Calculated properties

According to HSE06 ΔSCF on r2SCAN geometries, C on Si's site next to Te on Si's site in diamond cubic Si (space group Fd-3m) (charge 0, atom: Te with 3 Si at 2.58 Å and 1 C at 3.06 Å, part of the defect) (remark: such values missed their lab check, which had only other elements; one k-point can split like atoms by about 0.3 eV) has a Te 3d core-level binding energy shift relative to substitutional Te on the Si site in charge state +2 of -1.37 eV.